DFT results

CsGaH2 [Cmcm]
functional: HSE06 hybrid DFT
calculated smallest valence-to-conduction band separation at the same k-point: 1.58 eV